Computed values

With HSE06+rVV10 on r2SCAN+rVV10 geometries, we obtain for free-standing monolayer 1H-MoS₂ with a 21.8°, S-S-bonded 5-7 tilt boundary and one adsorbed Ru atom (adatom at its adsorption site, supercell with 120 sheet atoms) (remark: the cell has a second, opposite boundary; the spin state depends on the k-mesh) a highest filled level relative to the vacuum (on the atom's side) of -5.78 eV and a lowest empty level relative to the vacuum (on the atom's side) of -5.40 eV. Calculations on one Ni atom on free-standing monolayer h-BN with a 21.8° tilt boundary of pentagons and heptagons, with B-B bonds (where it lands from above, in a periodic sheet of 96 atoms) with HSE06+rVV10 on r2SCAN+rVV10 geometries (remark: the cell has a second, opposite boundary) yield a highest filled level relative to the vacuum (on the atom's side) of -4.92 eV and a lowest empty level relative to the vacuum (on the atom's side) of -2.26 eV. Calculations on isolated Sb atom on defective free-standing ML 1T-PtSe₂ (one V_Se, upper Se sublayer) (adsorbed from above, 47-atom sheet supercell) with r2SCAN+rVV10 yield a highest filled level relative to the vacuum (on the atom's side) of -5.52 eV and a lowest empty level relative to the vacuum (on the atom's side) of -5.39 eV. With r2SCAN+rVV10, we obtain for Cr/1H-WS₂ free-standing monolayer with one S2 double vacancy, both S atoms of a column removed (one Cr atom) (adatom at its adsorption site, supercell with 79 sheet atoms) a highest filled level relative to the vacuum (on the atom's side) of -4.93 eV and a lowest empty level relative to the vacuum (on the atom's side) of -4.24 eV. Calculations on isolated Al atom on defective free-standing ML 1T-ZrS₂ (one V_S, upper S sublayer) (adsorbed from above, 47-atom sheet supercell) with r2SCAN+rVV10 (remark: the spin state depends on the k-mesh) yield a highest filled level relative to the vacuum (on the atom's side) of -5.15 eV and a lowest empty level relative to the vacuum (on the atom's side) of -5.02 eV. With HSE06+rVV10 on r2SCAN+rVV10 geometries, we obtain for one Sb atom on free-standing pristine monolayer 1T-ZrS2 (where it lands, in a periodic sheet of 48 atoms) (remark: the spin state depends on the k-mesh) a highest filled level relative to the vacuum (on the atom's side) of -4.96 eV and a lowest empty level relative to the vacuum (on the atom's side) of -4.70 eV. Calculations on one Rh atom on free-standing monolayer h-BN with a single N vacancy (where it lands from above, in a periodic sheet of 71 atoms) with r2SCAN+rVV10 yield a highest filled level relative to the vacuum (on the atom's side) of -5.34 eV and a lowest empty level relative to the vacuum (on the atom's side) of -2.06 eV. With r2SCAN+rVV10, we obtain for free-standing monolayer 1H-MoSe2 with two neighbouring empty Se columns (supercell containing 77 atoms, periodic in-plane) a highest filled level relative to the vacuum of -5.41 eV and a lowest empty level relative to the vacuum of -4.77 eV. With HSE06+rVV10 on r2SCAN+rVV10 geometries, we obtain for single Na atom on freestanding 1T-HfS₂ monolayer with two S vacancies at nearest sites on opposite faces (adatom at its adsorption site, supercell with 46 sheet atoms) a highest filled level relative to the vacuum (on the atom's side) of -4.39 eV and a lowest empty level relative to the vacuum (on the atom's side) of -4.11 eV. Calculations on one Ru atom on free-standing pristine monolayer h-BN, at 4% biaxial tension (where it lands, in a periodic sheet of 72 atoms) with r2SCAN+rVV10 yield a highest filled level relative to the vacuum (on the atom's side) of -4.31 eV and a lowest empty level relative to the vacuum (on the atom's side) of -2.80 eV. With r2SCAN+rVV10, we obtain for one Co atom on free-standing monolayer 1H-MoTe2 with one Te vacancy in the upper face (where it lands from above, in a periodic sheet of 62 atoms) a highest filled level relative to the vacuum (on the atom's side) of -5.02 eV and a lowest empty level relative to the vacuum (on the atom's side) of -4.22 eV. Calculations on single Nb adatom on a free-standing pristine 1T-SnS₂ monolayer (adatom at its adsorption site, supercell with 48 sheet atoms) with HSE06+rVV10 on r2SCAN+rVV10 geometries (remark: the spin state depends on the k-mesh) yield a highest filled level relative to the vacuum (on the atom's side) of -5.12 eV and a lowest empty level relative to the vacuum (on the atom's side) of -4.79 eV. Calculations on Ti single atom on defective free-standing 1H-WS₂ monolayer with one missing W atom (adatom at its adsorption site, supercell with 80 sheet atoms) with HSE06+rVV10 on r2SCAN+rVV10 geometries (remark: the spin state depends on the k-mesh) yield a highest filled level relative to the vacuum (on the atom's side) of -6.07 eV and a lowest empty level relative to the vacuum (on the atom's side) of -5.54 eV. With r2SCAN+rVV10, we obtain for one Re atom on free-standing monolayer 1H-MoSe2 with one Mo vacancy (where it lands, in a periodic sheet of 80 atoms) a highest filled level relative to the vacuum (on the atom's side) of -4.24 eV and a lowest empty level relative to the vacuum (on the atom's side) of -4.02 eV. Calculations on one Rh atom on free-standing monolayer 1H-MoSe2 with two Se vacancies, one in each face and as close as they can be (where it lands, in a periodic sheet of 79 atoms) with HSE06+rVV10 on r2SCAN+rVV10 geometries yield a highest filled level relative to the vacuum (on the atom's side) of -5.69 eV and a lowest empty level relative to the vacuum (on the atom's side) of -4.09 eV. With r2SCAN+rVV10, we obtain for Mn/1H-MoTe₂ free-standing monolayer with one Te2 double vacancy, both Te atoms of a column removed (one Mn atom) (adatom at its adsorption site, supercell with 61 sheet atoms) a highest filled level relative to the vacuum (on the atom's side) of -4.60 eV and a lowest empty level relative to the vacuum (on the atom's side) of -4.16 eV. Calculations on single Sn atom on freestanding monolayer h-BN with one N vacancy (adsorbed from above, 71-atom sheet supercell) with r2SCAN+rVV10 yield a highest filled level relative to the vacuum (on the atom's side) of -4.82 eV and a lowest empty level relative to the vacuum (on the atom's side) of -3.72 eV. With r2SCAN+rVV10, we obtain for one Mo atom on free-standing monolayer h-BN with a single B vacancy, at 4% biaxial tension (where it lands, in a periodic sheet of 71 atoms) a highest filled level relative to the vacuum (on the atom's side) of -4.46 eV and a lowest empty level relative to the vacuum (on the atom's side) of -1.96 eV. With HSE06+rVV10 on r2SCAN+rVV10 geometries, we obtain for Na single atom on defective free-standing 1H-MoS₂ monolayer with one missing Mo atom (adatom at its adsorption site, supercell with 80 sheet atoms) a highest filled level relative to the vacuum (on the atom's side) of -5.32 eV and a lowest empty level relative to the vacuum (on the atom's side) of -4.62 eV. With HSE06+rVV10 on r2SCAN+rVV10 geometries, we obtain for one Nb atom on suspended single-layer 1H-MoS₂ with one O substituting for S on the upper side (adsorbed from above, 81-atom sheet supercell) a highest filled level relative to the vacuum (on the atom's side) of -4.79 eV and a lowest empty level relative to the vacuum (on the atom's side) of -4.04 eV. Calculations on one Sr atom on free-standing pristine monolayer 1T-HfSe2 (where it lands, in a periodic sheet of 48 atoms) with HSE06+rVV10 on r2SCAN+rVV10 geometries (remark: the spin state depends on the k-mesh) yield a highest filled level relative to the vacuum (on the atom's side) of -3.77 eV and a lowest empty level relative to the vacuum (on the atom's side) of -3.52 eV. Calculations on one Mg atom on free-standing monolayer GaSe with one Se vacancy in the upper face (where it lands from above, in a periodic sheet of 63 atoms) with r2SCAN+rVV10 yield a highest filled level relative to the vacuum (on the atom's side) of -4.85 eV and a lowest empty level relative to the vacuum (on the atom's side) of -3.75 eV. Calculations on one Sb atom on free-standing monolayer h-BN with a six-atom hole (one ring) whose 6 rim atoms each carry one H (adatom at its adsorption site, supercell with 72 sheet atoms) with r2SCAN+rVV10 yield a highest filled level relative to the vacuum (on the atom's side) of -5.77 eV and a lowest empty level relative to the vacuum (on the atom's side) of -3.13 eV. With HSE06+rVV10 on r2SCAN+rVV10 geometries, we obtain for single Zn atom on free-standing ML 1H-MoS₂ with an in-plane S divacancy, both vacancies in the top face at adjacent sites (adsorbed from above, 79-atom sheet supercell) a highest filled level relative to the vacuum (on the atom's side) of -5.87 eV and a lowest empty level relative to the vacuum (on the atom's side) of -4.74 eV.